Simulation summary

At the DD-RSH-CAM level, C on Se's site in 2H-WSe2 in P63/mmc shows a shortest C–W bond length, q = 0 of 2.01 Å, an off-center distance of the C dopant, charge state 0 of 0.81 Å, a shortest C–W bond length, q = -1 of 2.02 Å and an off-center distance of the C dopant, charge state -1 of 0.70 Å.